First-principles data

When Na2Si2O5 (P21/c) is calculated with r²SCAN, the O rms displacement from equilibrium along a, ⟨u_a²⟩^(1/2), at 298 K is 0.097 Å, the √⟨u_b²⟩ of O at 298 K is 0.099 Å and the rms displacement of O along c at 298 K is 0.098 Å.

When AlMoO(PO$_4$)$_2$ (P4/ncc) is calculated with r2SCAN+U, the rms displacement of Al along c at 298 K is 0.081 Å, the rms displacement of Al perpendicular to c at 298 K is 0.088 Å, the rms displacement of Mo along c at 298 K is 0.102 Å, the rms displacement of Mo perpendicular to c at 298 K is 0.063 Å, the rms displacement of P along c at 298 K is 0.094 Å and the rms displacement of P perpendicular to c at 298 K is 0.072 Å.

We ran r²SCAN on orthorhombic BeSiN$_2$ and found that its Be rms displacement from equilibrium along a, ⟨u_a²⟩^(1/2), at 298 K is 0.065 Å, its √⟨u_b²⟩ of Be at 298 K is 0.064 Å, its rms displacement of Be along c at 298 K is 0.065 Å, its Si rms displacement from equilibrium along a, ⟨u_a²⟩^(1/2), at 298 K is 0.047 Å, its √⟨u_b²⟩ of Si at 298 K is 0.047 Å and its rms displacement of Si along c at 298 K is 0.048 Å.

We ran r2SCAN+U on FeAlO3 (Pna21) and found that its O rms displacement from equilibrium along a, ⟨u_a²⟩^(1/2), at 298 K is 0.068 Å, its √⟨u_b²⟩ of O at 298 K is 0.069 Å and its rms displacement of O along c at 298 K is 0.071 Å.

We ran r²SCAN on YOs$_2$Si$_2$ (I4/mmm) and found that its rms displacement of Y along c at 298 K is 0.075 Å, its rms displacement of Y perpendicular to c at 298 K is 0.076 Å, its rms displacement of Os along c at 298 K is 0.064 Å, its rms displacement of Os perpendicular to c at 298 K is 0.053 Å, its rms displacement of Si along c at 298 K is 0.067 Å and its rms displacement of Si perpendicular to c at 298 K is 0.063 Å.

When IrAsS$_4$ (C2/m) is calculated with r2SCAN+rVV10, the Ir rms displacement from equilibrium along a, ⟨u_a²⟩^(1/2), at 298 K is 0.079 Å, the √⟨u_b²⟩ of Ir at 298 K is 0.052 Å, the rms displacement of Ir along c at 298 K is 0.055 Å, the As rms displacement from equilibrium along a, ⟨u_a²⟩^(1/2), at 298 K is 0.088 Å, the √⟨u_b²⟩ of As at 298 K is 0.069 Å and the rms displacement of As along c at 298 K is 0.066 Å.

We ran r2SCAN+rVV10 on Ag$_2$MnGaSe$_4$ (I$\bar{4}$) and found that its rms displacement of Ag along c at 298 K is 0.196 Å, its rms displacement of Ag perpendicular to c at 298 K is 0.174 Å, its rms displacement of Mn along c at 298 K is 0.138 Å, its rms displacement of Mn perpendicular to c at 298 K is 0.140 Å, its rms displacement of Ga along c at 298 K is 0.139 Å and its rms displacement of Ga perpendicular to c at 298 K is 0.134 Å.

When Mn$_2$TiS$_4$ (C2/m) is calculated with r²SCAN, the S rms displacement from equilibrium along a, ⟨u_a²⟩^(1/2), at 298 K is 0.092 Å, the √⟨u_b²⟩ of S at 298 K is 0.092 Å and the rms displacement of S along c at 298 K is 0.087 Å.